Formula, Case, Theory, Remark, Result
clean (0001)-oriented α-Al₂O₃ surface, "surface Al atom (bonded to 3 O, and to N of the adsorbate; 0.3 Å above the adsorbate-free surface's top heavy atom) beside intact adsorbed NH3, adsorbate coverage of 0.73 per nm²", r2SCAN ΔSCF on r2SCAN+rVV10 geometries, "its calibration, in a metal, may not carry over", BE(Al 2p3/2) relative to E_vac of the surface prior to adsorption (single-line experimental calibration) 78.43 eV
"bare, unpassivated (110) RuAl", "surface Al atom (bonded to 6 Ru and 3 Al, and to 2 C and Cr of the adsorbate; 0.1 Å below the adsorbate-free surface's top heavy atom) beside reacted Cr(CO)6 (split into C5CrO5 (on Al and Ru) and CO (on Al and Ru)), adsorbate coverage of 1.00 per nm²", r2SCAN ΔSCF on r2SCAN+rVV10 geometries, "its lab check passed, but had no case like this; its calibration, in a metal, may not carry over; other products may be lower", Al 2p3/2 core-electron binding energy (CEBE) from EF on a scale anchored to one measured line 72.29 eV
"bare, unpassivated (110) NiAl", "surface Al atom (bonded to 6 Ni and 2 Al, and to O of the adsorbate; 0.2 Å above the adsorbate-free surface's top heavy atom) beside intact adsorbed iPrOH, adsorbate coverage of 1.08 per nm²", r2SCAN ΔSCF on r2SCAN+rVV10 geometries, "its lab check passed, but had no case like this; its calibration, in a metal, may not carry over", Al 2p3/2 core-electron binding energy (CEBE) from EF on a scale anchored to one measured line 72.84 eV
"(0001)-oriented AlN with three-quarters of a monolayer of fluorine atoms, referenced to the topmost aluminum layer", "surface Al atom (bonded to 3 N and F; 1.9 Å below the adsorbate-free surface's top heavy atom; one of 2 alike) beside reacted SiCl4 (split into Cl3Si (on F) and Cl (on Al)), adsorbate coverage of 1.00 per nm²", r2SCAN ΔSCF on r2SCAN+rVV10 geometries, "its lab check passed, but had no case like this; the slab has an unscreened polarization field; the slab's own field lowers the top's lines by roughly 0.55 eV against the substrate's; its calibration, in a metal, may not carry over; other products may be lower", BE(Al 2p3/2) relative to E_vac of the surface prior to adsorption (single-line experimental calibration) 80.81 eV